According to r2SCAN, Ti2ZnN in R-3m (+2.4% uniaxial strain along [1-100]) has a D(E) averaged from about 0.2 eV below to about 0.2 eV above E_F of 0.572 states/eV per atom, an avg. Fermi velocity v_F of 3.106 10⁵ m/s, a strain energy of 5.103 meV per atom and a uniaxial stress σ (positive in tension) of 5.443 GPa. At the HSE06 level, VRu8 in I4/mmm shows a D(E) averaged from about 0.2 eV below to about 0.2 eV above E_F of 0.906 states/eV per atom. At the LDA level, Ba2Pd6GeAs in R-3m shows a D(E) averaged from about 0.2 eV below to about 0.2 eV above E_F of 0.421 states/eV per atom. According to r2SCAN, Sc4SeO2 in R-3m has a D(E) averaged from about 0.2 eV below to about 0.2 eV above E_F of 0.462 states/eV per atom.